Simulation summary

Task: estimate the DFT (r2SCAN) result for double perovskite Ba2InNbO6.
Answer: E_f -2.9 eV/atom